Computed values

compound, space group, case, functional, remark, result
interface-adjacent O vacancy for o-HfO2(100) on a-Al2O3, -, "0.1 Å into the orthorhombic HfO2 from interface 2, at a site bonded to 1 Al + 2 Hf", TASK, one site in one model; shallow levels aren't counted; includes a wider rearrangement of the stack, stable charge state with the Fermi level at the VBM of orthorhombic HfO2 2 e; equilibrium defect charge state for EF at the orthorhombic HfO2 CBM -2 e
A-La2O3, -, "vanadium replacing La, net spin 2 μB at charge 0 and 3 μB at charge -1", r2SCAN, one vibration describes it poorly; such values missed their lab check, "SHR in charge state 0, from the geometry of charge state -1 41; effective phonon energy ħΩ in charge state 0, along the 0/-1 configuration coordinate 49 meV; effective phonon energy ħΩ in charge state -1, along the 0/-1 configuration coordinate 18 meV"
α-quartz SiO2, "P3_221, No. 154", "pair made of S replacing O and S replacing O (SO–SO), in its lowest form at each charge", r2SCAN, the supercell may bias an open shell's anisotropy; not checked against measurements, "minimum eigenvalue of the elastic dipole tensor P(q = +1), electron chemical potential at the VBM (positive for a defect that expands the host) 1.4 eV; P2 (principal elastic dipole components ordered P1 ≤ P2 ≤ P3, positive = expansive), q = +1, EF = E_VBM 4.3 eV; highest principal component of the elastic dipole tensor, P_max (charge state +1, Fermi level at the valence band maximum, positive for expansion of the host) 15.4 eV"
non-crystalline As2Se3, -, "reaction As-As + HF → As-F + H-As of one molecule with one As-As bond, at one 2.52 Å bond picked as typical, with the attacked As bonded to 2 Se and 1 As, and the leaving As to 2 Se and 1 As at angles of 93° and 106° to the bond, in the product", r2SCAN+rVV10, a learned potential made the glass, distance between the attacked and leaving As atoms 3.62 Å; As···F separation of the attacked centre and the guest molecule's F 1.82 Å; separation of the migrating hydrogen from the molecule-derived fluorine 2.87 Å; distance between the leaving As and the transferred H 1.54 Å
Si(100)-(2×1):H with one H bonded to each Si of every dimer, -, "band of the symmetric Si-O stretch of O bonded to C and Si (mixed with the skeletal bend at CH bonded to two C; the lower in wavenumber of 2 such; one mode per cell) at the reacting site after the step Si-H* + SiPh(OMe)3 → Si-SiPh(OMe)2* + MeOH, 1.2 nm² cell", PBEsol, the product may have lower forms, mean length of the bonds involved in the stretch 1.654 Å
the reaction AlH(CH3)2* → AlH(CH3)* + CH3* on Al-terminated RuAl(100) precovered with 22.3 Ru per nm², -, 1.07 nm² cell, rev-vdW-DF2, this method puts whole depositions too far uphill; a bond is so stretched that an adsorbate may be little more than its pieces; the program warned about an electronic state; an adsorbed state may be short-lived; it may split as it lands; the surface itself rearranges; the layer rearranges into a lower form than its reference; the layer has a lower arrangement that the search missed; the layer is metastable, ΔEr (each adsorbed species calculated separately) -0.59 eV
a-GaZnO (Ga:Zn = 1:1), -, "Ga atom (bonded to 4 O; 3.56 Å from the defect) at an O vacancy (charge +2; the missing O was bonded to 2 Ga and 1 Zn; nearest metals Zn at 2.5 Å, Ga at 2.9 Å, Ga at 2.9 Å, Zn at 2.9 Å and Ga at 3.1 Å)", HSE06 on r2SCAN geometries, such values missed their lab check; a learned potential made the glass; includes a lasting rearrangement of the glass, ⁷¹Ga NMR quadrupolar coupling parameter C_Q 16.0 MHz
"hydroxylated α-Al2O3(0001), with 15.3 bridging OH per nm²", -, "band of the O-H stretch of weakly hydrogen-bonded OH bonded to two Al (the 3rd highest in wavenumber of 3 such; one mode per cell) at the reacting site after the step Ru(dmbd)(CO)3 → Ru(dmbd)(CO)2* + CO (dmbd = 2,3-dimethylbutadiene), 1.4 nm² cell", rev-vdW-DF2, such values missed their lab check in r2SCAN+rVV10; the product may have lower forms, wave number (harmonic) 3570 cm^-1
GaN, -, "pair made of Fe replacing Ga and As replacing N (FeGa–AsN), charge +2, spin 5/2, about Cs symmetry, nucleus: Ga with 4 N at 1.95 to 1.96 Å, 5.81 Å from the atom with the most spin", HSE06, a state with opposed spins is lower; not HSE06's ground state, e²qQ/h for ⁶⁹Ga 3.96 MHz; nuclear quadrupole coupling asymmetry η 0.87; Voronoi spin population of the atom -0.001 electrons; integrated s spin density inside the atomic PAW sphere -0.001 electrons; atomic p spin population ρp (PAW sphere) 0.001 electrons; atomic d spin population ρd (PAW sphere) 0.001 electrons
O_i point defect near the interface of a-Al2O3 on a-InGaZn4O7, -, "6.7 Å into the amorphous InGaZn4O7 from interface 1, bonded to 2 O at charge +2, bonded to 1 Ga + 1 In + 2 Zn at charge -2", r2SCAN, one site in one model; the same calculation in HSE06 missed its lab check, effective correlation energy U_eff at charge state +1 0.24 eV; effective correlation energy U_eff at charge state 0 0.72 eV; effective correlation energy U_eff at charge state -1 -0.49 eV
boron adatom on platinum (111), -, -, r2SCAN+rVV10, the program warned about an electronic state, "closest Pt separation at the energetically most favourable adsorption site 1.96 Å; had at the global-minimum site (zero at the clean surface's outermost atom) 1.05 Å; Bader charge at the preferred adsorption site 0.90 e; adatom local spin magnetic moment, magnitude, by Hirshfeld analysis at the energetically most favourable site 0.00 Bohr magnetons; E(hcp) − E(fcc) 0.011 eV"
a-GaZnO (Ga:Zn = 2:1), -, "O atom (neighbours Ga at 1.80 Å (which has 4 O), Zn at 1.91 Å (4 O), Ga at 1.99 Å (5 O)), defect-free, quenched sample 3, 1 eV broadening, energy scale calibrated to ZnO's measured peak", r2SCAN with half a core hole, not checked against measurements; a learned potential made the glass, "O K-edge XANES peak height (absolute cross section, peak 1 of 3) 0.98 Mb; O K-edge absorption cross section at the 2nd of 3 peaks 0.80 Mb; O K-edge XANES intensity at the top of peak 3 of 3 (as a cross section) 0.59 Mb"